Calculated properties

Q: What does r2SCAN give for O vacancy with added F near the amorphous HfO2/amorphous SiO2 interface (model 2) (1.0 Å into the amorphous HfO2 from interface 1) (remark: one site in one model; a lower structure may be missing; not checked against measurements)?
A: The binding energy (positive if bound) relative to interstitial F 6.0 Å into the amorphous HfO2 (Fermi level at the VBM of amorphous HfO2) is 2.25 eV and the binding energy (positive if bound) relative to interstitial F 6.0 Å into the amorphous HfO2 (Fermi level at mid-gap of amorphous HfO2) is 2.25 eV.